Calculated properties

Cd2Mn3O8 in C2/m by DFT-PBEsol → mean Cd-site bond distance (CN = 5) 2.275 Å
Cd2HfSnO6 in C2/m by DFT (r2SCAN) → mean Cd-site bond distance (CN = 5) 2.329 Å
KScCd2F8 in Cm by DFT-PBE → mean Cd-site bond distance (CN = 5) 2.236 Å